First-principles data

* hexagonal MoN(10-11) on hexagonal WB$_2$(10-12): r2SCAN+rVV10 ideal work of separation (W$_{sep}$) 3.87 J m⁻², shortest nearest-neighbor distance across the interface 1.92 angstrom, work function of MoN minus that of WB$_2$ -0.917 eV
* bilayer BiSe$_2$: r2SCAN+rVV10 normal traction–separation stiffness 50.7 GPa/nm, shear stiffness K$_s$ 13.0 GPa/nm, interlayer gap between outermost atomic planes 1.80 angstrom
* orthorhombic SnS(100) deposited on orthorhombic ScAlN$_2$(100) [wurtzite (11-20)]: r2SCAN+rVV10 with HSE06 band edges hole barrier from SnS into ScAlN$_2$ 1.11 eV, electron barrier from ScAlN$_2$ into SnS -1.87 eV
* fcc Pt(110) on tetragonal Ag$_2$BaGeS$_4$(100): r2SCAN+rVV10 (remark: this method failed a lab check: work of separation) ideal work of separation (W$_{sep}$) 1.71 J m⁻²